{"compound": "CdTl2O2Cl4", "space_group": "Cm", "method": "r²SCAN+rVV10", "formation energy [eV per atom]": -1.03}
{"compound": "Cd3O5H4", "space_group": "R-3m", "method": "vdW-DF-cx", "formation energy [eV per atom]": -1.06}
{"compound": "LaOBr", "space_group": "P4/nmm", "method": "r2SCAN", "formation energy [eV per atom]": -3.29}
{"compound": "Pd2CsP2", "space_group": "I4/mmm", "method": "PBE", "formation energy [eV per atom]": -0.48}